First-principles data

With DFT-PBEsol, we obtain for Sc<sub>2</sub>CuC<sub>2</sub> in C2/m, #12 an average DOS within approximately ±0.4 eV of the Fermi level of 0.492 states/eV per atom.

With SevenNet-l3i5 (machine-learned potential), we obtain for the (110) surface of Ni2CuAl3 in P4/mmm (4.1 Å film) a surface energy γ of 1.4 J/m².

With DFT-HSE06, we obtain for Cs substituting for Rb (12-fold site) in Rb3ErP2O8 in P-3m1 (16.7% Cs) (remark: doubtful) a theoretical maximum bandgap in the neighbourhood of the Fermi energy of 4.934 eV.

With DFT-PBEsol, we obtain for a Zn<sub>4</sub>SSe<sub>2</sub>Te(11-20) slab in R3m, #160 (thickness t = 10.0 Å) a theoretical smallest direct gap of 1.634 eV.